First-principles data

When a two-dimensional (2D) nanosheet of Hf3Pt2Se10 in #12 (2-layer) is calculated with GAM, the mean electron effective mass is 0.70 m_e.
When Ge2Sb4STe7 in #8 is calculated with rVV10, the calculated gap between filled and empty levels is 0.037 eV.
We ran MACE-MPA-0 (machine-learned potential) on ordered Ga0.8Al0.2As in #44 and found that its bulk modulus is 68 GPa.
When a two-dimensional (2D) nanosheet of HfZrS2Se2 is calculated with mBEEF, the calculated widest gap near the Fermi level is 1.240 eV and the calculated gap between filled and empty levels is 1.240 eV.
We ran hybrid DFT (HSE06) on the (100) surface of Ba2As in I4/mmm (9.8 Å film) (remark: doubtful: it includes the strain energy of another functional's geometry) and found that its surface energy is 0.23 J/m2.
We ran HSE03 on Zr3In2Al in P4/mmm and found that its density of states within about 0.4 eV of the Fermi level is 0.560 states/eV per atom.
When the neutral molybdenum vacancy (VMo) in MgZnMo2N4 in #164 (cell size N_atoms = 32) is calculated with BLYP (remark: doubtful: the moment doesn't fit the electron count, so bands are partly filled on this k-mesh), the net spin moment of the cell is 0.578 μB and the largest spin moment on one atom is 0.123 μB.
When BaMg6Zn4 in P-6m2 is calculated with HISS, the density of states within about 0.4 eV of the Fermi level is 0.333 states/eV per atom.
When cadmium replacing gold (CdAu) in BaAuCu in #187 (1 out of 8) is calculated with DFT-LDA (remark: doubtful: it includes the strain energy of another functional's geometry), the substitution energy is 0.87 eV.
We ran DFT (PBEsol) on Ti3VIn2 in Amm2 and found that its volume is 17.3 Å³/atom.
When a sheet of Hf2S3Se in P21/m (2 layers) is calculated with rVV10, the calculated band gap is 0.89 eV.
We ran DFT (r2SCAN) on the CsCl-type ScCo (110) surface (10.9 Å thick) and found that its mean distance to the nearest neighbour is 2.669 Å, its distance between the film's outermost nuclei is 8.853 Å and its shortest distance between two atoms is 2.632 Å.
We ran rVV10 on a neutral vanadium antisite on the tungsten site in Zr2V3W in #166 (24-atom simulation cell, with respect to the elemental phases) (remark: doubtful: it includes the strain energy of another functional's geometry) and found that its formation energy is 0.31 eV.
We ran r²SCAN0 on Sb substituting for S in AlPSSe3 in P1 (1 in 8) and found that its calculated widest gap near the Fermi level is 2.480 eV, its calculated gap between filled and empty levels is 2.480 eV, its net spin moment of the cell is 1 μB and its largest spin moment on one atom is 0.326 μB.
When Mg5ZnGeO8 in Immm is calculated with DFT (r2SCAN), the volume is 9.9 Å³/atom.
We ran N12 on a neutral ruthenium antisite on the nickel site (RuNi) (site 1 of 2) in Y4RuNi3 in #123 (32-atom simulation cell, with respect to the elemental phases) (remark: doubtful: it includes the strain energy of another functional's geometry) and found that its formation energy is 0.08 eV.